First-principles data

Crystal; Symmetry; Case; Theory; Remark; Result
CH3NH3AsO2·H2O; P21; electrons; HSE06+SOC; -; "thermopower S with 1e+18 carriers/cm³ at 300 K -633 μV K⁻¹; thermopower S with 1e+19 carriers/cm³ at 300 K -435 μV K⁻¹; thermopower S with 1e+20 carriers/cm³ at 300 K -241 μV K⁻¹; thermopower S with 1e+21 carriers/cm³ at 300 K -70 μV K⁻¹"
B8O; No. 8; electron transport; r²SCAN+SOC; -; "thermopower S with 1e+18 carriers/cm³ at 300 K -582 μV K⁻¹; thermopower S with 1e+19 carriers/cm³ at 300 K -385 μV K⁻¹; thermopower S with 1e+20 carriers/cm³ at 300 K -200 μV K⁻¹; thermopower S with 1e+21 carriers/cm³ at 300 K -70 μV K⁻¹"
Rb2UO2Cl4·2H2O; No. 2; electron transport; r²SCAN+SOC; The electrons are so heavy that they may hop rather than move in bands, which the calculation assumes; "thermopower S with 1e+18 carriers/cm³ at 300 K -757 μV K⁻¹; thermopower S with 1e+19 carriers/cm³ at 300 K -558 μV K⁻¹; thermopower S with 1e+20 carriers/cm³ at 300 K -359 μV K⁻¹; thermopower S with 1e+21 carriers/cm³ at 300 K -149 μV K⁻¹"
Na4B2O5; No. 15; hole carriers; HSE06+SOC; The holes are so heavy that they may hop rather than move in bands, which the calculation assumes; "thermopower S with 1e+18 carriers/cm³ at 300 K 835 μV K⁻¹; thermopower S with 1e+19 carriers/cm³ at 300 K 637 μV K⁻¹; thermopower S with 1e+20 carriers/cm³ at 300 K 438 μV K⁻¹; thermopower S with 1e+21 carriers/cm³ at 300 K 239 μV K⁻¹"
Ca4Hf4O11; No. 6; hole carriers; HSE06+SOC; -; "thermopower S with 1e+18 carriers/cm³ at 300 K 446 μV K⁻¹; thermopower S with 1e+19 carriers/cm³ at 300 K 253 μV K⁻¹; thermopower S with 1e+20 carriers/cm³ at 300 K 95 μV K⁻¹; thermopower S with 1e+21 carriers/cm³ at 300 K 33 μV K⁻¹"
albite (NaAlSi3O8); -; electron transport; HSE06+SOC; -; "thermopower S with 1e+18 carriers/cm³ at 300 K -401 μV K⁻¹; thermopower S with 1e+19 carriers/cm³ at 300 K -211 μV K⁻¹; thermopower S with 1e+20 carriers/cm³ at 300 K -68 μV K⁻¹"
laitakarite (Bi4Se3); -; hole carriers; r²SCAN+SOC; The undoped crystal's own electrons and holes change the coefficient by 10 μV/K or more up to 10²⁰ per cm³ at 300 K, up to 10²⁰ at 600 K and up to 10²¹ at 900 K, and the second set's often at heavier doping and lower temperature too. Those values, of which some even have their sign reversed, hang on the overlap, and on giving electrons and holes the same relaxation time. r2SCAN can close a real gap. HSE06 gives these bands no gap; "thermopower S with 1e+18 carriers/cm³ at 300 K -49 μV K⁻¹; thermopower S with 1e+19 carriers/cm³ at 300 K -49 μV K⁻¹; thermopower S with 1e+20 carriers/cm³ at 300 K -41 μV K⁻¹; thermopower S with 1e+21 carriers/cm³ at 300 K 16 μV K⁻¹"
Ca2MgBiSb; No. 36; hole carriers; HSE06+SOC; -; "thermopower S with 1e+18 carriers/cm³ at 300 K 295 μV K⁻¹; thermopower S with 1e+19 carriers/cm³ at 300 K 128 μV K⁻¹; thermopower S with 1e+20 carriers/cm³ at 300 K 50 μV K⁻¹"
silicon oxide phosphate; No. 148; electron transport; r²SCAN+SOC; -; "thermopower S with 1e+18 carriers/cm³ at 300 K -416 μV K⁻¹; thermopower S with 1e+19 carriers/cm³ at 300 K -224 μV K⁻¹; thermopower S with 1e+20 carriers/cm³ at 300 K -74 μV K⁻¹"
Sc2(SeO3)2(SeO4); P21/c; electrons; r²SCAN+SOC; The electrons are so heavy that they may hop rather than move in bands, which the calculation assumes; "thermopower S with 1e+18 carriers/cm³ at 300 K -688 μV K⁻¹; thermopower S with 1e+19 carriers/cm³ at 300 K -490 μV K⁻¹; thermopower S with 1e+20 carriers/cm³ at 300 K -294 μV K⁻¹; thermopower S with 1e+21 carriers/cm³ at 300 K -112 μV K⁻¹"
Rb2Ba3Cu2Sb2S10; No. 12; electron transport; r²SCAN+SOC; -; "thermopower S with 1e+18 carriers/cm³ at 300 K -608 μV K⁻¹; thermopower S with 1e+19 carriers/cm³ at 300 K -410 μV K⁻¹; thermopower S with 1e+20 carriers/cm³ at 300 K -218 μV K⁻¹; thermopower S with 1e+21 carriers/cm³ at 300 K -61 μV K⁻¹"
Sc2TiO5; No. 36; electron transport; HSE06+SOC; -; "thermopower S with 1e+18 carriers/cm³ at 300 K -712 μV K⁻¹; thermopower S with 1e+19 carriers/cm³ at 300 K -514 μV K⁻¹; thermopower S with 1e+20 carriers/cm³ at 300 K -317 μV K⁻¹; thermopower S with 1e+21 carriers/cm³ at 300 K -134 μV K⁻¹"
sodium hexafluoroarsenate; No. 225; hole carriers; HSE06+SOC; The holes are so heavy that they may hop rather than move in bands, which the calculation assumes; "thermopower S with 1e+18 carriers/cm³ at 300 K 849 μV K⁻¹; thermopower S with 1e+19 carriers/cm³ at 300 K 651 μV K⁻¹; thermopower S with 1e+20 carriers/cm³ at 300 K 452 μV K⁻¹; thermopower S with 1e+21 carriers/cm³ at 300 K 254 μV K⁻¹"
silver tetrachloropalladate; No. 64; electron transport; HSE06+SOC; -; "thermopower S with 1e+18 carriers/cm³ at 300 K -694 μV K⁻¹; thermopower S with 1e+19 carriers/cm³ at 300 K -496 μV K⁻¹; thermopower S with 1e+20 carriers/cm³ at 300 K -300 μV K⁻¹; thermopower S with 1e+21 carriers/cm³ at 300 K -119 μV K⁻¹"
Ag2MgSnS4; P-42m; holes; r²SCAN+SOC; The undoped crystal's own electrons and holes change the coefficient by 10 μV/K or more up to 10¹⁹ per cm³ at 900 K, and the second set's often at heavier doping and lower temperature too. Those values hang on the gap, and on giving electrons and holes the same relaxation time. r2SCAN usually makes a gap too narrow. HSE06 gives these bands a gap of 1.58 eV; "thermopower S with 1e+18 carriers/cm³ at 300 K 594 μV K⁻¹; thermopower S with 1e+19 carriers/cm³ at 300 K 399 μV K⁻¹; thermopower S with 1e+20 carriers/cm³ at 300 K 218 μV K⁻¹; thermopower S with 1e+21 carriers/cm³ at 300 K 96 μV K⁻¹"
Ag3SiP7; No. 11; hole carriers; r²SCAN+SOC; The undoped crystal's own electrons and holes change the coefficient by 10 μV/K or more up to 10¹⁸ per cm³ at 600 K and up to 10¹⁹ at 900 K, and the second set's often at heavier doping and lower temperature too. Those values hang on the gap, and on giving electrons and holes the same relaxation time. r2SCAN usually makes a gap too narrow. HSE06 gives these bands a gap of 0.96 eV; "thermopower S with 1e+18 carriers/cm³ at 300 K 506 μV K⁻¹; thermopower S with 1e+19 carriers/cm³ at 300 K 310 μV K⁻¹; thermopower S with 1e+20 carriers/cm³ at 300 K 132 μV K⁻¹; thermopower S with 1e+21 carriers/cm³ at 300 K 43 μV K⁻¹"